Calculations on AuK₄I₂Cl (P2/m, No. 10) with HSE06 yield a theoretical smallest direct gap of 3.939 eV.